Compound, Symmetry, Case, Method, Remark, Result
otherwise clean GaP(110) surface, -, "reaction Al(CH3)2* → AlCH3* + CH3(g) (desorption of a radical) at a surface P atom, 1.25 nm² cell", HSE06-D3(BJ)//r2SCAN+rVV10, not checked against measurements, desorption energy 2.78 eV
antiferrodistortive SrTiO₃, -, "Mo-on-Ti substitution (Mo_Ti), net spin 0 μB at charge +2 and 1 μB at charge +1", HISS, depends on the cell's size; may include a distortion of the host itself; such values missed their lab check, vertical emission energy if radiative (electron capture at charge +2) 0.25 eV; vertical photoionization energy (electron release from charge +1) 2.44 eV; vertical emission energy if radiative (hole capture at charge +1) 1.61 eV; vertical photoionization energy (hole release from charge +2) 3.81 eV
"cleavage of the Ga–O bond in the Ga(OH)₂(H₂O)–OSn(OH)₃ cluster (a model of In, Ga, Zn or Sn oxide, e.g. IGZO or ITO) by aqueous HF", -, "3 further explicit waters, etchant at 1 mol/L, a path on which the metal first binds the new group", r2SCAN-D4/SMD//B3LYP-D4, "this method missed its lab check; the metal has fewer neighbors than in many solids, so may react far more easily than its film; the metal may hold too few waters; ωB97M-V's barriers on metals are below measured ones; forms with a further bridge, which can be much lower, were left out", "Gibbs energy barrier at 25 °C (largest rise from the reactants or any minimum reached first) 32.9 kJ/mol; log10 of the Eyring rate per bond in s⁻¹ (25 °C, 1 mol/L of etchant) 7.0"
bare InP(110) surface, -, "Zn atom (in C2H5Zn; bonded to C, and to P of the surface) of the adsorbed product of the step ZnEt2 → ZnEt* + Et*, coverage 0.68 per nm²", HSE06 ΔSCF on r2SCAN+rVV10 geometries, "its lab check passed, but had no case like this; its calibration, in a metal, may not carry over; the product may have lower forms", "core-level Zn 2p3/2 binding energy (from the vacuum level of the adsorbate-free surface, calibrated to one measured line) 1027.52 eV"
zinc at the coincidence-lattice interface of molybdenum (110) with the titanium-terminated (111) face of TiN, -, "most stable site, one solute atom per 0.98 nm², matched at 14:13 surface cells, rotated by 0.8°, TiN strained by 0.2% and -2.7%", r2SCAN, "an idealized interface, with no sites tried inside the TiN", shortest Zn-Ti distance from the solute 2.70 Å; shortest Zn-Mo distance from the solute 2.71 Å; shortest Zn-N distance from the solute 3.51 Å; Bader charge of the Zn solute -0.45 e; Hirshfeld magnetic moment of the Zn solute 0.00 μB; Voronoi volume of the Zn solute 16.3 Å³
anatase TiO2, I41/amd, "Ni on Ti's site, charge +2, spin 1, about C2 symmetry, nucleus: O with 1 Ni at 1.84 Å and 2 Ti at 2.16 to 2.37 Å, with the most spin, mean of 2 alike", HSE06, "a lower, rearranged state exists", net p spin on the atom (in its PAW sphere) 0.748 electrons
glassy Hf₂Si₂O₅N₂, -, "reaction Hf-N + H2 → Hf-H + H-N of one molecule with one Hf-N bond, at one 2.01 Å bond picked for a low transition state, with the attacked Hf bonded to 3 O and 2 N, and the leaving N to 4 Hf at angles of 96°, 103° and 151° to the bond, at the transition state", r2SCAN+rVV10, a learned potential made the glass; the attacked bond doesn't fully break, Bader charge of the attacked Hf 2.44 e; Bader charge of the leaving N -1.65 e; Bader charge of the molecule's attacking H -0.39 e; Bader charge of the transferred H 0.25 e
ZrSiO₄, "I4₁/amd, no. 141", "interstitial H diffusion, path: the lowest for long-range travel, charge -1", r2SCAN, not checked against measurements, migration barrier 0.38 eV; migration volume (positive if pressure raises the barrier) -0.7 Å³; slope of the migration barrier with tensile biaxial strain in the (001) plane -11 meV/%; slope of the migration barrier with tensile strain under uniaxial stress along [100] -5 meV/%